First-principles data

Compound; System; Method; Remark; A_iso(⁴⁷Ti) [MHz]; Anisotropic HFCC b(⁴⁷Ti) in A∥ = A_iso + 2b [MHz]; ⁴⁷Ti QCC [MHz]; Asymmetry of the EFG tensor; Voronoi spin population of the atom [electrons]; l = 0 projected spin population in the atom's PAW sphere [electrons]
anatase titanium dioxide; V(O)-Al(Ti) associate, charge +2, spin 1/2, about C1 symmetry, nucleus: Ti with 6 O at 1.82 to 2.11 Å, 2.11 Å from the atom with the most spin; HSE06; the defect's images may have set the spin's place; 2.74; -0.17; 20.0; 0.44; -0.020; -0.001